Simulation summary

r2SCAN gives SmAu2In [Fm-3m] (remark: metallic, and in good metals electrons carry most of the heat) a bulk over shear modulus of 4.51, a longitudinal sound speed of 3.16 km/s, a transverse sound speed of 1.31 km/s, a mean sound speed of 1.48 km/s, a Debye temperature of 158 K and a minimum lattice thermal conductivity of 0.41 W/(m K).
r2SCAN gives Sr2CaBiO6 [P21/c] a bulk over shear modulus of 2.35, a longitudinal sound speed of 5.29 km/s, a transverse sound speed of 2.75 km/s, a mean sound speed of 3.08 km/s, a Debye temperature of 371 K and a minimum lattice thermal conductivity of 0.98 W/(m K).
r2SCAN gives ScNiRuAl [Pmmm] (remark: metallic, and in good metals electrons carry most of the heat) a bulk over shear modulus of 1.91, a longitudinal sound speed of 6.40 km/s, a transverse sound speed of 3.56 km/s, a mean sound speed of 3.96 km/s, a Debye temperature of 488 K and a minimum lattice thermal conductivity of 1.3 W/(m K).
r2SCAN gives VMo2S4 [C2/m] a bulk over shear modulus of 1.40, a longitudinal sound speed of 5.99 km/s, a transverse sound speed of 3.63 km/s, a mean sound speed of 4.01 km/s, a Debye temperature of 468 K and a minimum lattice thermal conductivity of 1.1 W/(m K).
r2SCAN gives BaPdPtSn [R3m] (remark: metallic, and in good metals electrons carry most of the heat) a bulk over shear modulus of 2.58, a longitudinal sound speed of 3.33 km/s, a transverse sound speed of 1.69 km/s, a mean sound speed of 1.89 km/s, a Debye temperature of 190 K and a minimum lattice thermal conductivity of 0.43 W/(m K).
r²SCAN+U predicts that MgNiRhO4 [Imma] has a bulk over shear modulus of 3.00, a longitudinal sound speed of 6.66 km/s, a transverse sound speed of 3.20 km/s, a mean sound speed of 3.60 km/s, a Debye temperature of 485 K and a minimum lattice thermal conductivity of 1.5 W/(m K).
r2SCAN predicts that Sc3Zr3In2 [Pmmm] (remark: metallic, and in good metals electrons carry most of the heat) has a bulk over shear modulus of 1.67, a longitudinal sound speed of 4.90 km/s, a transverse sound speed of 2.82 km/s, a mean sound speed of 3.14 km/s, a Debye temperature of 330 K and a minimum lattice thermal conductivity of 0.73 W/(m K).
r²SCAN+U gives trirutile nickel tantalate a bulk over shear modulus of 2.20, a longitudinal sound speed of 6.33 km/s, a transverse sound speed of 3.37 km/s, a mean sound speed of 3.76 km/s, a Debye temperature of 499 K and a minimum lattice thermal conductivity of 1.4 W/(m K).
r2SCAN predicts that Tl2PbCu(NO2)6 [Fmmm] has a bulk over shear modulus of 2.57, a longitudinal sound speed of 3.26 km/s, a transverse sound speed of 1.65 km/s, a mean sound speed of 1.85 km/s, a Debye temperature of 229 K and a minimum lattice thermal conductivity of 0.63 W/(m K).
r2SCAN gives La2BiRhO6 [P21/c] a bulk over shear modulus of 3.34, a longitudinal sound speed of 5.28 km/s, a transverse sound speed of 2.44 km/s, a mean sound speed of 2.75 km/s, a Debye temperature of 337 K and a minimum lattice thermal conductivity of 0.96 W/(m K).
r2SCAN gives Ca3YAs3 [P213] a bulk over shear modulus of 1.58, a longitudinal sound speed of 4.94 km/s, a transverse sound speed of 2.90 km/s, a mean sound speed of 3.21 km/s, a Debye temperature of 327 K and a minimum lattice thermal conductivity of 0.70 W/(m K).
r2SCAN predicts that Mo2Fe3Ge [R-3m] (remark: metallic, and in good metals electrons carry most of the heat) has a bulk over shear modulus of 1.85, a longitudinal sound speed of 6.25 km/s, a transverse sound speed of 3.50 km/s, a mean sound speed of 3.90 km/s, a Debye temperature of 491 K and a minimum lattice thermal conductivity of 1.3 W/(m K).
r2SCAN predicts that Y2CoNi [Amm2] (remark: metallic, and in good metals electrons carry most of the heat) has a bulk over shear modulus of 2.46, a longitudinal sound speed of 4.19 km/s, a transverse sound speed of 2.15 km/s, a mean sound speed of 2.41 km/s, a Debye temperature of 262 K and a minimum lattice thermal conductivity of 0.63 W/(m K).
r2SCAN gives Ca5Rh2Ag [I4/mcm] (remark: metallic, and in good metals electrons carry most of the heat) a bulk over shear modulus of 2.14, a longitudinal sound speed of 3.83 km/s, a transverse sound speed of 2.05 km/s, a mean sound speed of 2.29 km/s, a Debye temperature of 229 K and a minimum lattice thermal conductivity of 0.50 W/(m K).
r2SCAN predicts that BaPtCuIn5 [Imm2] (remark: metallic, and in good metals electrons carry most of the heat) has a bulk over shear modulus of 1.95, a longitudinal sound speed of 3.53 km/s, a transverse sound speed of 1.95 km/s, a mean sound speed of 2.17 km/s, a Debye temperature of 224 K and a minimum lattice thermal conductivity of 0.50 W/(m K).
r2SCAN gives TiMnAl6 [P4/mmm] (remark: metallic, and in good metals electrons carry most of the heat) a bulk over shear modulus of 1.13, a longitudinal sound speed of 8.00 km/s, a transverse sound speed of 5.10 km/s, a mean sound speed of 5.61 km/s, a Debye temperature of 679 K and a minimum lattice thermal conductivity of 1.7 W/(m K).
r2SCAN predicts that ScZr2Sb2 [P4/mbm] (remark: metallic, and in good metals electrons carry most of the heat) has a bulk over shear modulus of 1.66, a longitudinal sound speed of 5.15 km/s, a transverse sound speed of 2.98 km/s, a mean sound speed of 3.31 km/s, a Debye temperature of 346 K and a minimum lattice thermal conductivity of 0.76 W/(m K).
r2SCAN predicts that SrAuP [P-6m2] (remark: metallic, and in good metals electrons carry most of the heat) has a bulk over shear modulus of 1.75, a longitudinal sound speed of 4.06 km/s, a transverse sound speed of 2.31 km/s, a mean sound speed of 2.57 km/s, a Debye temperature of 269 K and a minimum lattice thermal conductivity of 0.60 W/(m K).
r2SCAN predicts that Ti2FeCo2IrAl2 [P-4m2] (remark: metallic, and in good metals electrons carry most of the heat) has a bulk over shear modulus of 1.70, a longitudinal sound speed of 6.27 km/s, a transverse sound speed of 3.60 km/s, a mean sound speed of 4.00 km/s, a Debye temperature of 509 K and a minimum lattice thermal conductivity of 1.4 W/(m K).
r2SCAN gives yttrium monoxide [Fddd] (remark: metallic, and in good metals electrons carry most of the heat) a bulk over shear modulus of 1.97, a longitudinal sound speed of 5.50 km/s, a transverse sound speed of 3.03 km/s, a mean sound speed of 3.38 km/s, a Debye temperature of 369 K and a minimum lattice thermal conductivity of 0.87 W/(m K).
r²SCAN+U predicts that La3Co2ScO9 [P-3m1] has a bulk over shear modulus of 1.63, a longitudinal sound speed of 7.14 km/s, a transverse sound speed of 4.15 km/s, a mean sound speed of 4.60 km/s, a Debye temperature of 606 K and a minimum lattice thermal conductivity of 1.7 W/(m K).
r2SCAN predicts that La3YSc4O12 [Pm] has a bulk over shear modulus of 1.98, a longitudinal sound speed of 7.14 km/s, a transverse sound speed of 3.92 km/s, a mean sound speed of 4.37 km/s, a Debye temperature of 553 K and a minimum lattice thermal conductivity of 1.5 W/(m K).
r2SCAN predicts that LaMnAl3 [Pm-3m] (remark: metallic, and in good metals electrons carry most of the heat) has a bulk over shear modulus of 1.26, a longitudinal sound speed of 5.52 km/s, a transverse sound speed of 3.43 km/s, a mean sound speed of 3.78 km/s, a Debye temperature of 413 K and a minimum lattice thermal conductivity of 0.93 W/(m K).
r2SCAN predicts that Rh2VSi [Cmcm] (remark: metallic, and in good metals electrons carry most of the heat) has a bulk over shear modulus of 2.14, a longitudinal sound speed of 6.42 km/s, a transverse sound speed of 3.45 km/s, a mean sound speed of 3.85 km/s, a Debye temperature of 482 K and a minimum lattice thermal conductivity of 1.3 W/(m K).
r2SCAN gives YCo2SiP [I4mm] (remark: metallic, and in good metals electrons carry most of the heat) a bulk over shear modulus of 1.49, a longitudinal sound speed of 6.83 km/s, a transverse sound speed of 4.07 km/s, a mean sound speed of 4.50 km/s, a Debye temperature of 555 K and a minimum lattice thermal conductivity of 1.4 W/(m K).
r2SCAN predicts that Mg2Ga4Ge [I4/mmm] (remark: metallic, and in good metals electrons carry most of the heat) has a bulk over shear modulus of 3.08, a longitudinal sound speed of 4.19 km/s, a transverse sound speed of 1.99 km/s, a mean sound speed of 2.24 km/s, a Debye temperature of 251 K and a minimum lattice thermal conductivity of 0.64 W/(m K).
r2SCAN predicts that ScCo6As4 [P-6m2] (remark: metallic, and in good metals electrons carry most of the heat) has a bulk over shear modulus of 1.94, a longitudinal sound speed of 5.79 km/s, a transverse sound speed of 3.20 km/s, a mean sound speed of 3.56 km/s, a Debye temperature of 453 K and a minimum lattice thermal conductivity of 1.2 W/(m K).
r2SCAN gives CuAuZnAl [F-43m] (remark: metallic, and in good metals electrons carry most of the heat) a bulk over shear modulus of 5.12, a longitudinal sound speed of 4.15 km/s, a transverse sound speed of 1.63 km/s, a mean sound speed of 1.85 km/s, a Debye temperature of 227 K and a minimum lattice thermal conductivity of 0.70 W/(m K).
r2SCAN predicts that Rh3Zn5 [Cmmm] (remark: metallic, and in good metals electrons carry most of the heat) has a bulk over shear modulus of 3.64, a longitudinal sound speed of 4.83 km/s, a transverse sound speed of 2.17 km/s, a mean sound speed of 2.44 km/s, a Debye temperature of 306 K and a minimum lattice thermal conductivity of 0.90 W/(m K).
r2SCAN predicts that MnSe [P63mc] has a bulk over shear modulus of 3.62, a longitudinal sound speed of 4.01 km/s, a transverse sound speed of 1.80 km/s, a mean sound speed of 2.03 km/s, a Debye temperature of 207 K and a minimum lattice thermal conductivity of 0.50 W/(m K). In the lab, MnSe (cubic, Fm-3m) shows a Debye temperature of 360 K.
r2SCAN predicts that YbPtGa [Pnma] (remark: metallic, and in good metals electrons carry most of the heat) has a bulk over shear modulus of 3.51, a longitudinal sound speed of 3.42 km/s, a transverse sound speed of 1.55 km/s, a mean sound speed of 1.75 km/s, a Debye temperature of 195 K and a minimum lattice thermal conductivity of 0.51 W/(m K).
r²SCAN+rVV10 predicts that Sr2CoN [P4/mmm] (remark: metallic, and in good metals electrons carry most of the heat) has a bulk over shear modulus of 2.03, a longitudinal sound speed of 4.73 km/s, a transverse sound speed of 2.58 km/s, a mean sound speed of 2.87 km/s, a Debye temperature of 293 K and a minimum lattice thermal conductivity of 0.64 W/(m K).